DFT results

silicon nitride (space group P6_3/m), beta-Si3N4 structure type, [0001] compression test, cell otherwise relaxed
functional: PBEsol
remark: past the first instability in r2SCAN
compressive true stress σ_true at 24% compressive strain: 221.2 GPa
compressive true stress σ_true at 25% compressive strain: 217.8 GPa
compressive true stress σ_true at 25.5% compressive strain: 210.7 GPa
compressive true stress σ_true at 26% compressive strain: 185.0 GPa

tungsten disilicide (space group I4/mmm), C11b phase, under uniaxial compressive stress along [110]
functional: RPBE
remark: past the first instability in r2SCAN
compressive true stress σ_true at 16% compressive strain: 88.3 GPa
compressive true stress σ_true at 17.2% compressive strain: 88.7 GPa
compressive true stress σ_true at 17.6% compressive strain: 88.6 GPa
compressive true stress σ_true at 18% compressive strain: 88.3 GPa
compressive true stress σ_true at 18.5% compressive strain: 86.7 GPa
compressive true stress σ_true at 19% compressive strain: 84.4 GPa

aluminum (space group Fm-3m), [111] compression with full transverse and shear relaxation
functional: RPBE
compressive true stress σ_true at 12% compressive strain: 12.2 GPa
compressive true stress σ_true at 13% compressive strain: 12.7 GPa

ruthenium aluminide (space group Pm-3m), [100] compression with full transverse and shear relaxation
functional: r2SCAN
remark: the structure may change to another form before the highest stress; past the first instability in r2SCAN
compressive true stress σ_true at 30% compressive strain: 170.4 GPa

cobalt (space group P6_3/mmc), [10-10] compression with full transverse and shear relaxation
functional: RPBE
compressive true stress σ_true at 0.8% compressive strain: 1.97 GPa
compressive true stress σ_true at 2% compressive strain: 5.01 GPa
compressive true stress σ_true at 4% compressive strain: 10.1 GPa
compressive true stress σ_true at 6% compressive strain: 14.5 GPa
compressive true stress σ_true at 7.2% compressive strain: 16.0 GPa
compressive true stress σ_true at 7.4% compressive strain: 16.1 GPa

lithium tantalate (space group R3c), LiNbO3-type, uniaxial compression along [0001], other stress components relaxed
functional: r2SCAN
compressive true stress σ_true at 0.8% compressive strain: 1.90 GPa
compressive true stress σ_true at 2% compressive strain: 4.75 GPa
compressive true stress σ_true at 4% compressive strain: 9.56 GPa
compressive true stress σ_true at 6% compressive strain: 14.2 GPa
compressive true stress σ_true at 8% compressive strain: 18.9 GPa
compressive true stress σ_true at 10% compressive strain: 23.6 GPa

titanium nitride (space group Fm-3m), [110] compression with full transverse and shear relaxation
functional: PBEsol
remark: past the first instability in r2SCAN
compressive true stress σ_true at 27% compressive strain: 124.4 GPa
compressive true stress σ_true at 28% compressive strain: 126.3 GPa

Si (space group Fd-3m), in compression along [100], other stresses relaxed
functional: PBEsol
compressive true stress σ_true at 12% compressive strain: 9.22 GPa
compressive true stress σ_true at 14% compressive strain: 9.61 GPa
compressive true stress σ_true at 16% compressive strain: 9.80 GPa
compressive true stress σ_true at 18% compressive strain: 9.70 GPa
compressive true stress σ_true at 20% compressive strain: 9.60 GPa
compressive true stress σ_true at 22% compressive strain: 9.21 GPa

nickel monosilicide (space group Pnma), MnP prototype, lattice parameters b < a < c, [010] compression with the remaining stresses relaxed to zero
functional: RPBE
remark: not well converged with the k-mesh, so an early peak may not be real
compressive true stress σ_true at 0.8% compressive strain: 0.58 GPa
compressive true stress σ_true at 2% compressive strain: 1.41 GPa
compressive true stress σ_true at 2.5% compressive strain: 1.72 GPa
compressive true stress σ_true at 3% compressive strain: 1.86 GPa
compressive true stress σ_true at 3.2% compressive strain: 1.87 GPa
compressive true stress σ_true at 3.5% compressive strain: 1.81 GPa

tantalum (space group Im-3m), [111] compression with full transverse and shear relaxation
functional: r2SCAN
remark: past the first instability in r2SCAN
compressive true stress σ_true at 10% compressive strain: 22.5 GPa
compressive true stress σ_true at 12% compressive strain: 32.3 GPa
compressive true stress σ_true at 14% compressive strain: 45.5 GPa
compressive true stress σ_true at 16% compressive strain: 62.0 GPa
compressive true stress σ_true at 18% compressive strain: 82.0 GPa
compressive true stress σ_true at 20% compressive strain: 107.4 GPa

tungsten (space group Im-3m), [111] compression with full transverse and shear relaxation
functional: RPBE
compressive true stress σ_true at 12% compressive strain: 81.0 GPa
compressive true stress σ_true at 14% compressive strain: 104.4 GPa
compressive true stress σ_true at 16% compressive strain: 130.9 GPa

titanium disilicide (space group Fddd), C54 structure, axes b < a < c, in compression along [001], other stresses relaxed
functional: r2SCAN
compressive true stress σ_true at 0.8% compressive strain: 3.49 GPa
compressive true stress σ_true at 2% compressive strain: 9.03 GPa
compressive true stress σ_true at 4% compressive strain: 19.0 GPa
compressive true stress σ_true at 6% compressive strain: 29.6 GPa
compressive true stress σ_true at 8% compressive strain: 41.1 GPa
compressive true stress σ_true at 10% compressive strain: 53.5 GPa

gallium arsenide (space group F-43m), [100] compression with full transverse and shear relaxation
functional: PBEsol
compressive true stress σ_true at 12% compressive strain: 6.91 GPa
compressive true stress σ_true at 14% compressive strain: 7.36 GPa
compressive true stress σ_true at 16% compressive strain: 7.55 GPa
compressive true stress σ_true at 18% compressive strain: 7.62 GPa
compressive true stress σ_true at 20% compressive strain: 7.43 GPa

copper (space group Fm-3m), [110] compression with full transverse and shear relaxation
functional: PBEsol
compressive true stress σ_true at 0.8% compressive strain: 1.41 GPa
compressive true stress σ_true at 2% compressive strain: 3.89 GPa
compressive true stress σ_true at 4% compressive strain: 9.16 GPa
compressive true stress σ_true at 6% compressive strain: 15.9 GPa

Ga2O3 (space group C2/m), β-gallia-type structure, axes b < c < a, β = 104°, in compression along [010], other stresses relaxed
functional: r2SCAN
remark: past the first instability in r2SCAN
compressive true stress σ_true at 24% compressive strain: 139.6 GPa
compressive true stress σ_true at 26% compressive strain: 164.7 GPa
compressive true stress σ_true at 28% compressive strain: 192.7 GPa
compressive true stress σ_true at 30% compressive strain: 221.4 GPa

hafnium oxide (space group P2_1/c), baddeleyite, a < b < c, β = 100°, compressive load ∥ [010], other σ_ij = 0
functional: r2SCAN
remark: past the first instability in r2SCAN
compressive true stress σ_true at 10% compressive strain: 27.0 GPa

CoSi2 (space group Fm-3m), fluorite-type structure, in compression along [110], other stresses relaxed
functional: RPBE
compressive true stress σ_true at 0.8% compressive strain: 1.39 GPa
compressive true stress σ_true at 2% compressive strain: 3.23 GPa
compressive true stress σ_true at 4% compressive strain: 5.46 GPa

alumina (space group R-3c), corundum lattice, compressive loading in the [2-1-10] direction, remaining stresses relaxed to zero
functional: RPBE
compressive true stress σ_true at 0.8% compressive strain: 2.97 GPa
compressive true stress σ_true at 2% compressive strain: 7.46 GPa
compressive true stress σ_true at 4% compressive strain: 14.9 GPa
compressive true stress σ_true at 6% compressive strain: 22.2 GPa
compressive true stress σ_true at 8% compressive strain: 28.9 GPa
compressive true stress σ_true at 10% compressive strain: 34.2 GPa

indium phosphide (space group F-43m), [100] compression with full transverse and shear relaxation
functional: PBEsol
compressive true stress σ_true at 12% compressive strain: 4.75 GPa
compressive true stress σ_true at 14% compressive strain: 5.17 GPa
compressive true stress σ_true at 16% compressive strain: 5.48 GPa
compressive true stress σ_true at 18% compressive strain: 5.73 GPa
compressive true stress σ_true at 20% compressive strain: 5.81 GPa
compressive true stress σ_true at 22% compressive strain: 5.82 GPa

carbon (space group Fd-3m), [111] compression with full transverse and shear relaxation
functional: r2SCAN
compressive true stress σ_true at 29% compressive strain: 527.9 GPa
compressive true stress σ_true at 30% compressive strain: 466.6 GPa

gallium nitride (space group P6_3mc), wurtzite-type, compressed along [2-1-10] with transverse and shear stresses relaxed to zero
functional: RPBE
compressive true stress σ_true at 0.8% compressive strain: 2.18 GPa
compressive true stress σ_true at 2% compressive strain: 5.58 GPa
compressive true stress σ_true at 4% compressive strain: 11.5 GPa
compressive true stress σ_true at 6% compressive strain: 18.0 GPa
compressive true stress σ_true at 8% compressive strain: 25.0 GPa
compressive true stress σ_true at 10% compressive strain: 32.7 GPa

nickel monoaluminide (space group Pm-3m), [100] compression with full transverse and shear relaxation
functional: r2SCAN
remark: past the first instability in r2SCAN
compressive true stress σ_true at 12% compressive strain: 29.3 GPa
compressive true stress σ_true at 14% compressive strain: 40.4 GPa
compressive true stress σ_true at 16% compressive strain: 54.0 GPa
compressive true stress σ_true at 18% compressive strain: 70.1 GPa
compressive true stress σ_true at 20% compressive strain: 89.7 GPa
compressive true stress σ_true at 22% compressive strain: 111.5 GPa